Simulation summary

Within DFT (LDA), Ga1 Ni6 Sn1 (P-6m2, hexagonal) (biaxially strained by +3.6% in the (0001) plane) is found to have a strain energy of 28.72 meV/atom and a mean biaxial stress (tension positive) of 10.57 GPa. As2 B1 In1 (R3m, rhombohedral) was studied in PET-MAD-S 1.6 (machine-learned potential), where its mean atomic volume equals 20.5 Å³ per atom. Within DFT-r2SCAN, HfTiVN3 (P3m1) (remark: doubtful) is found to have a mean atomic volume of 10.0 Å³ per atom. Within PW91, a 2D form of Nb1 O2 (uniaxially strained by +1.6% along a shortest lattice vector) (remark: doubtful: the cells may differ in a second way, such as a distortion that only some of them made, so their differences needn't come from the stated change) is found to have a N(E) within ~0.2 eV of EF of 0.663 states/eV per atom.